DFT results

- the gas-phase dissociative ionization e⁻ + IrO2I → IrO2 + I⁺ + 2 e⁻: ωB97M-V//ωB97X-D3(BJ) (remark: not checked against measurements; includes a large, rough spin-orbit shift) thermodynamic energy threshold E_thr at 0 K 12.67 eV
- gas-phase dissociative electron attachment e⁻ + GaH2(SMe) → GaH(SMe) + H⁻: CCSD(T)//ωB97X-D3(BJ) (remark: not checked against measurements) thermodynamic energy threshold E_thr at 0 K 2.68 eV